Within DFT-HSE06, a complex of a carbon atom occupying a silicon lattice site and hydrogen at an interstitial site (C_Si–H_i) in α-quartz SiO2 (charge 0, spin 1/2, about C1 symmetry, nucleus: H with 1 O at 0.96 Å, part of the defect, 2.52 Å from the atom with the most spin) (remark: this charge is never the stable one) is found to have a smallest-magnitude principal value of the ¹H hyperfine tensor of -2.35 MHz, a ¹H principal hyperfine coupling constant (intermediate in magnitude) of -3.32 MHz and a strongest principal component of the ¹H hyperfine interaction of 5.21 MHz.

A complex of a nitrogen atom occupying an oxygen lattice site and hydrogen at an interstitial site (N_O–H_i) in hafnon (HfSiO4) (charge +1, spin 1/2, about C1 symmetry, nucleus: H with 1 N at 1.03 Å and 1 Hf at 2.55 Å, part of the defect, 1.03 Å from the atom with the most spin) was studied in DFT-HSE06 (remark: this charge is never the stable one), where its smallest-magnitude principal value of the ¹H hyperfine tensor equals 4.56 MHz, its ¹H principal hyperfine coupling constant (intermediate in magnitude) equals -54.7 MHz and its strongest principal component of the ¹H hyperfine interaction equals -90.6 MHz.

A complex of fluorine at an interstitial site and hydrogen at an interstitial site (F_i–H_i) in monoclinic HfO2 [#14] (charge -1, spin 1/2, about C1 symmetry, nucleus: H with 1 O at 0.97 Å and 1 Hf at 2.42 Å, part of the defect, 2.42 Å from the atom with the most spin) was studied in DFT-HSE06 (remark: this charge is never the stable one), where its smallest-magnitude principal value of the ¹H hyperfine tensor equals 7.72 MHz, its ¹H principal hyperfine coupling constant (intermediate in magnitude) equals 9.30 MHz and its strongest principal component of the ¹H hyperfine interaction equals 14.4 MHz.

Within DFT-HSE06, a complex of an oxygen vacancy and hydrogen at an interstitial site (V_O–H_i) in α-quartz GeO2 (charge 0, spin 1/2, about C1 symmetry, nucleus: H with 1 O at 0.98 Å, part of the defect, 3.39 Å from the atom with the most spin) (remark: this charge is never the stable one) is found to have a smallest-magnitude principal value of the ¹H hyperfine tensor of -1.09 MHz, a ¹H principal hyperfine coupling constant (intermediate in magnitude) of 1.86 MHz and a strongest principal component of the ¹H hyperfine interaction of -4.58 MHz.